{"compound": "ReCo₃Si₄", "space_group": "R3", "method": "DFT-r2SCAN", "mass density [g/cc]": 8.47, "energy relative to competing phases [meV per atom]": 66, "E_coh per atom [eV per atom]": 5.43, "Fermi-level density of states [per eV per atom]": 0.08}
{"compound": "double perovskite Ba2MnMoO6", "space_group": "Fm-3m", "method": "r2SCAN+U", "mass density [g/cc]": 6.28, "energy relative to competing phases [meV per atom]": -41}
{"compound": "La₃Sb", "space_group": "Pm3̄m", "method": "DFT-PBE", "mass density [g/cc]": 7.12, "energy relative to competing phases [meV per atom]": 57, "E_coh per atom [eV per atom]": 4.47, "Fermi-level density of states [per eV per atom]": 1.22}
{"compound": "Li₂EuS₂", "space_group": "P3̄m1", "method": "DFT-r2SCAN", "mass density [g/cc]": 3.87, "energy relative to competing phases [meV per atom]": 27, "E_coh per atom [eV per atom]": 4.11}
{"compound": "HfZrO2", "space_group": "P-6", "method": "DFT-r2SCAN", "mass density [g/cc]": 9.87, "energy relative to competing phases [meV per atom]": 29, "E_coh per atom [eV per atom]": 7.29, "Fermi-level density of states [per eV per atom]": 0.02}
{"compound": "TiNbMoB₆", "space_group": "P6̄m2", "method": "DFT-PBEsol", "mass density [g/cc]": 6.41, "Fermi-level density of states [per eV per atom]": 0.38}
{"compound": "BaSc₄Au₃Ge", "space_group": "P4/nmm", "method": "DFT-r2SCAN", "mass density [g/cc]": 7.77, "E_coh per atom [eV per atom]": 4.39, "Fermi-level density of states [per eV per atom]": 0.558}
{"compound": "Pt₂ZrAl", "space_group": "P6₃/mmc", "method": "DFT-r2SCAN", "mass density [g/cc]": 12.30, "E_coh per atom [eV per atom]": 6.40, "Fermi-level density of states [per eV per atom]": 0.57}